First-principles data

compound, space group, experiment, method, remark, result
Sn16O31Se, No. 42, -, r²SCANh, -, computed band gap with spin-orbit coupling 1.40 eV; density 6.94 g/cm³; energy above competing phases 73 meV/atom
InMg8Sb7F40, No. 1, -, HSE06, -, computed band gap with spin-orbit coupling 5.43 eV
V15TaZr8O56, No. 146, -, HSE06, -, computed band gap with spin-orbit coupling 4.05 eV
Bi8K15CsCl40, No. 1, -, HSEsol, -, computed band gap with spin-orbit coupling 3.59 eV; density 3.62 g/cm³; energy above competing phases 3 meV/atom
SnTi20Pt3Ba24O72, No. 156, -, HSE06, -, computed band gap with spin-orbit coupling 3.37 eV
Al8Zn16Ag7LiO32, No. 121, -, r²SCANh, -, computed band gap with spin-orbit coupling 1.72 eV; density 5.53 g/cm³; energy above competing phases 82 meV/atom
Ga8Zn15CdAg8S32, No. 82, -, r²SCANh, -, computed band gap with spin-orbit coupling 2.64 eV; density 4.44 g/cm³; energy above competing phases 10 meV/atom
Lu31BiO64, No. 8, -, HSE06, -, computed band gap with spin-orbit coupling 4.46 eV
Nb3LaO9, No. 12, Nb3LaO9 (perovskite): band gap 3.22 eV, HSE06, -, computed band gap with spin-orbit coupling 3.24 eV
Hg11PbCs12Sb12Se36, No. 8, -, HSEsol, -, computed band gap with spin-orbit coupling 1.55 eV; density 5.91 g/cm³; energy above competing phases 44 meV/atom
Mg8Ge7CAs12P4, No. 1, -, r²SCANh, -, computed band gap with spin-orbit coupling 1.72 eV; density 3.94 g/cm³; energy above competing phases 109 meV/atom
Ta11Ca8SbO38, No. 3, -, r²SCANh, -, computed band gap with spin-orbit coupling 4.35 eV; density 6.39 g/cm³; energy above competing phases 118 meV/atom
Ga17AlO42As6, No. 1, -, r²SCANh, -, computed band gap with spin-orbit coupling 4.53 eV; density 5.15 g/cm³; energy above competing phases 19 meV/atom
Sn2ZnCdCu4S8, No. 111, -, HSE06, -, computed band gap with spin-orbit coupling 1.13 eV
Sn7TiBa24O40, No. 119, -, HSE06, -, computed band gap with spin-orbit coupling 3.08 eV; density 6.04 g/cm³; energy above competing phases 92 meV/atom
CaBe15Se8S8, Fmm2, -, r²SCANh, -, computed band gap with spin-orbit coupling 3.38 eV; density 3.33 g/cm³; energy above competing phases 97 meV/atom
Zn4Hg4Mg8SeS15, No. 8, -, r²SCANh, -, computed band gap with spin-orbit coupling 2.68 eV; density 4.16 g/cm³; energy above competing phases 37 meV/atom
NbIn24As7O56, No. 5, -, HSE06, -, computed band gap with spin-orbit coupling 2.64 eV
Zn8ZrSi7Sb4As12, No. 1, -, r²SCANh, -, computed band gap with spin-orbit coupling 1.34 eV; density 4.94 g/cm³; energy above competing phases 87 meV/atom
Ba16Al31AsO64, P1, -, HSE06, -, computed band gap with spin-orbit coupling 4.21 eV
Mo6YGd3O24, No. 1, -, HSE06, -, computed band gap with spin-orbit coupling 4.68 eV
Al8TiGe7O28, P1, -, HSE06, -, computed band gap with spin-orbit coupling 5.70 eV; density 3.96 g/cm³; energy above competing phases 20 meV/atom
ScEr7Na24Br48, No. 2, -, HSE06, 4f levels left out, computed band gap with spin-orbit coupling 4.61 eV
Al8In3LaSb12, No. 1, -, HSEsol, -, computed band gap with spin-orbit coupling 0.83 eV; density 4.92 g/cm³; energy above competing phases 85 meV/atom